First-principles data

Formula  Symmetry  Functional  Remark  Kinetic barrier to dissociation of surface-bound H2 with the r2SCAN meta-GGA [eV]  DFT-r2SCAN transition-state energy for bond cleavage in H2 [eV]  DFT-r2SCAN energy of side-by-side H2 dissociation products [eV]
NiMgAs(210) surface  No. 62  DFT (r2SCAN)  on (210), next to Ni  0.04  -0.10  -0.26